First-principles data

At the r²SCAN shifted to the HSE06 gap level, KNaCmTaO5 (P4/nmm) shows an ordinary index no at 589 nm (E ⊥ c) of 1.89 and a refractive index at 589 nm for light polarized along c of 1.88.